Calculated properties

CaPb<sub>3</sub> (space group Pm-3m) by GGA-PBEsol (remark: doubtful) → mean Fermi velocity 5.430 10⁵ m/s
Cu3Au-type NaPb<sub>3</sub> by WC (remark: doubtful) → mean Fermi velocity 5.999 10⁵ m/s